PBE0-D3(BJ)//ωB97X-D3(BJ) predicts that gaseous MnO2Cl (name: chlorodioxomanganese) (remark: not checked against measurements; the double hybrid and the other functionals disagree; a ground state's spin is unsure) has a vertical IE of 11.24 eV, an adiabatic ionization energy (AIE) of 11.06 eV and an adiabatic electron affinity of 3.46 eV. B2GP-PLYP-D3(BJ)//ωB97X-D3(BJ) gives gaseous AlMe(NiPr2) (name: (diisopropylamido)(methyl)aluminium) (remark: not checked against measurements) a vertical IE of 6.77 eV, an adiabatic ionization energy (AIE) of 5.50 eV, a vertical electron affinity of 0.53 eV, an adiabatic electron affinity of 0.88 eV and a VDE of the anion of 1.18 eV. r2SCAN-D4//ωB97X-D3(BJ) gives gaseous NiCl2(NH3) (name: amminedichloronickel) (remark: not checked against measurements) a vertical IE of 9.35 eV, a vertical electron affinity of 1.70 eV, an adiabatic electron affinity of 1.73 eV and a VDE of the anion of 1.92 eV. PBE0-D3(BJ)//ωB97X-D3(BJ) predicts that gaseous Ti(NH2) (name: amidotitanium) (remark: not checked against measurements) has a vertical IE of 6.33 eV, an adiabatic ionization energy (AIE) of 6.30 eV, a vertical electron affinity of 0.53 eV, an adiabatic electron affinity of 0.56 eV and a VDE of the anion of 0.57 eV. PBE0-D3(BJ)//ωB97X-D3(BJ) predicts that gaseous CrO (name: chromium monoxide) (remark: not checked against measurements) has a vertical IE of 8.24 eV and a vertical electron affinity of 0.93 eV. ωB97M-V//ωB97X-D3(BJ) predicts that gaseous NiHBr (name: bromohydridonickel) (remark: not checked against measurements) has a vertical IE of 10.30 eV, an IE_ad (rearranged cation structure) of 8.16 eV, a vertical electron affinity of 2.38 eV, an adiabatic electron affinity of 2.61 eV and a VDE of the anion of 2.71 eV. CCSD(T)//ωB97X-D3(BJ) predicts that gaseous Cr(OH)2 (name: dihydroxochromium) (remark: not checked against measurements) has a vertical IE of 8.59 eV, an adiabatic ionization energy (AIE) of 8.00 eV, a vertical electron affinity of 0.43 eV, an adiabatic electron affinity of 0.86 eV and a VDE of the anion of 1.29 eV. CCSD(T)//ωB97X-D3(BJ) predicts that gaseous TaO2Cl (name: chlorodioxotantalum) (remark: not checked against measurements) has a vertical IE of 10.87 eV, an adiabatic ionization energy (AIE) of 10.55 eV, a vertical electron affinity of 2.59 eV, an adiabatic electron affinity of 2.76 eV and a VDE of the anion of 2.91 eV. ωB97M-V//ωB97X-D3(BJ) gives gaseous MoCl(CO)2 (name: dicarbonylchloromolybdenum) (remark: not checked against measurements; a ground state's spin is unsure) a vertical IE of 8.42 eV, an adiabatic ionization energy (AIE) of 7.79 eV, a vertical electron affinity of 1.93 eV and an adiabatic electron affinity of 2.27 eV. ωB97M-V//ωB97X-D3(BJ) gives gaseous HfF(OH)2 (name: fluorodihydroxohafnium) (remark: not checked against measurements) a vertical IE of 7.14 eV, an adiabatic ionization energy (AIE) of 6.87 eV, a vertical electron affinity of 0.54 eV, an adiabatic electron affinity of 0.68 eV and a VDE of the anion of 1.19 eV. r2SCAN-D4//ωB97X-D3(BJ) predicts that gaseous TaH (name: tantalum monohydride) (remark: not checked against measurements; includes a large, rough spin-orbit shift; a ground state's spin is unsure) has a vertical IE of 7.21 eV and an adiabatic ionization energy (AIE) of 7.21 eV. CCSD(T)//ωB97X-D3(BJ) gives gaseous BaI2 (name: barium diiodide) (remark: not checked against measurements) a vertical IE of 8.65 eV, an IE_ad (rearranged cation structure) of 7.88 eV and an adiabatic electron affinity of 1.23 eV. B2GP-PLYP-D3(BJ)//ωB97X-D3(BJ) gives gaseous IrOBr3 (name: tribromooxoiridium) (remark: not checked against measurements; spin-contaminated) a vertical IE of 9.56 eV, an adiabatic ionization energy (AIE) of 9.58 eV, an adiabatic electron affinity of 3.13 eV and a VDE of the anion of 4.45 eV. PBE0-D3(BJ)//ωB97X-D3(BJ) predicts that gaseous Al(nPr)Cl2 (name: dichloro(propyl)aluminium) has a vertical IE of 10.11 eV and an adiabatic ionization energy (AIE) of 9.17 eV. B2GP-PLYP-D3(BJ)//ωB97X-D3(BJ) gives gaseous RhCp(CO)(OH2) (name: aqua(carbonyl)(cyclopentadienyl)rhodium) (remark: not checked against measurements) a vertical IE of 6.64 eV, an adiabatic ionization energy (AIE) of 6.39 eV, a vertical electron affinity of 0.09 eV and an adiabatic EA (anion relaxes to weakly associated fragments) of 1.30 eV. ωB97M-V//ωB97X-D3(BJ) predicts that gaseous AlBr3(py) (name: tribromo(pyridine)aluminium) (remark: not checked against measurements) has a vertical IE of 9.71 eV, an adiabatic ionization energy (AIE) of 9.03 eV, a vertical electron affinity of 0.95 eV, an adiabatic electron affinity of 1.46 eV and a VDE of the anion of 1.77 eV.